formula; symmetry; theory; remark; result
Mg5SSe4; R3m; LAK; -; hole effective mass (harmonic mean over directions) 0.769 mₑ
PbCd5Se6; R3; mBJ; -; hole effective mass (harmonic mean over directions) 1.319 mₑ
RbAgPo; P4/nmm; rSCAN; -; hole effective mass (harmonic mean over directions) 0.229 mₑ
SrPb3Te4; Cmmm; mBJ; doubtful; hole effective mass (harmonic mean over directions) 0.170 mₑ
ZnSiN2; I-42d; DFT-r2SCAN; -; hole effective mass (harmonic mean over directions) 1.182 mₑ
Ca2Sc2O5; C2/m; DFT-PBEsol; doubtful; hole effective mass (harmonic mean over directions) 1.403 mₑ
Ba2ScO3Cl; P4/nmm; DFT-r2SCAN; -; hole effective mass (harmonic mean over directions) 2.241 mₑ
CsLiSeO4; F-43m; DFT-r2SCAN; doubtful; hole effective mass (harmonic mean over directions) 2.801 mₑ
BaSrLaRuO6; R3; GAM; not the ground state; "hole effective mass (harmonic mean over directions) 3.239 mₑ; largest local spin magnetic moment μ_spin 2.118 μ_B; mixing energy relative to Ba2LaRuO6 and Sr2LaRuO6 in the R-3 structure 5.488 meV atom⁻¹"
Cs3KRb2Au3Br3; Cm; MS-B86bl; doubtful; hole effective mass (harmonic mean over directions) 4.800 mₑ
K3TaSe3S; Cm; rev-vdW-DF2; -; hole effective mass (harmonic mean over directions) 1.353 mₑ
Sr3AsClBr2; P4/mmm; MS-B86bl; -; hole effective mass (harmonic mean over directions) 0.459 mₑ
LiAuAl2S4; I-4; DFT-PBEsol; -; "hole effective mass (harmonic mean over directions) 1.524 mₑ; Voigt–Reuss–Hill shear modulus 19.95 GPa; Hill Young's modulus E_H 54.16 GPa; stiffness matrix element C11 81.90 GPa; stiffness matrix element C12 52.87 GPa"
Na2Li2CaP2; R-3m; r2SCAN+D3(BJ)-ATM; doubtful; hole effective mass (harmonic mean over directions) 0.464 mₑ
NaGaH4; F-43m; DFT-r2SCAN; -; hole effective mass (harmonic mean over directions) 0.834 mₑ
SrPbSn2O6; R3; optB88-vdW; -; hole effective mass (harmonic mean over directions) 1.638 mₑ
BaPbTi3O8; Cm; DFT-r2SCAN; -; "hole effective mass (harmonic mean over directions) 1.591 mₑ; maximum zone-centre vibrational frequency of the computational cell 694.7 cm⁻¹"
LiCaBN2; I-4m2; DFT-PBEsol; doubtful; hole effective mass (harmonic mean over directions) 3.185 mₑ
CsMgCuSe2; Cmme; DFT-PBEsol; doubtful; hole effective mass (harmonic mean over directions) 0.932 mₑ
LiSc2TaO6; R3; DFT-r2SCAN; doubtful; hole effective mass (harmonic mean over directions) 3.379 mₑ
InB3N4; P-43m; LAK; -; hole effective mass (harmonic mean over directions) 0.837 mₑ
LiMg2AlO4; I-42m; TASK; doubtful; hole effective mass (harmonic mean over directions) 3.893 mₑ
La2LuScO6; P-6m2; DFT-r2SCAN; -; hole effective mass (harmonic mean over directions) 1.684 mₑ
RaAlInBr6; R3; r2SCAN+D3(BJ)-ATM+SOC; -; "hole effective mass (harmonic mean over directions) 2.118 mₑ; mixing energy relative to RaIn2Br6 and RaAl2Br6 in the R3 structure -12.22 meV atom⁻¹"